DFT results

Compound, Space group, Method, EFG tensor eigenvalue Vzz for Pt [×10²¹ V/m²], EFG asymmetry parameter η at the Pt site
MgNiPt2, "Cmmm, orthorhombic", r²SCAN, 17.0, 0.30